[HSE06 hybrid DFT] Pa3LiO8 (space group C2): computed band gap = 4.76 eV
[HSE06 hybrid DFT] Cu3MnBr6O18 (space group P-1): computed band gap = 0.15 eV
[r2SCAN meta-GGA] Ga4GeS4 (space group Pa-3): computed band gap = 2.39 eV
[HSE06 hybrid DFT] GaCsP (space group Immm): computed band gap = 0.27 eV
[r²SCAN+rVV10] thallium metal (space group P6_3/mmc): computed band gap = 0.00 eV; vs experiment: band gap 0 eV (a metal, no gap)
[r²SCAN+rVV10] Nb6CsTe8 (space group P-3): computed band gap = 0.00 eV
[r2SCAN meta-GGA] AlMo3V4 (space group P4/mmm): computed band gap = 0.00 eV
[GW (G0W0 from r²SCAN)] Ba15Zr12Ti4SnO48 (space group R3m), start: r²SCAN: computed band gap = 4.33 eV
[HSE06 with spin-orbit coupling] MgCdSi2P4 (space group I-42m): computed band gap = 1.42 eV
[HSE06 hybrid DFT] alpha-anhydrous zinc sulfate: computed band gap = 6.25 eV
[HSE06 hybrid DFT] SnTi3O8 (space group P-42_1m): computed band gap = 3.57 eV
[r²SCAN+U] antipovite (Cu5O10P2): computed band gap = 1.98 eV
[r2SCAN meta-GGA] VTi35 (space group P-6m2): computed band gap = 0.00 eV
[r2SCAN meta-GGA] boron carbide (space group Cm): computed band gap = 3.22 eV; vs experiment: B4C (rhombohedral, R-3m): band gap 2.1 eV (298 K, listed as direct)
[DD-RSH-CAM with spin-orbit coupling] BeCdTe2 (space group Pna2_1): computed band gap = 2.73 eV
[HSE06 hybrid DFT] CdInSbTe (space group Pmn21): computed band gap = 0.78 eV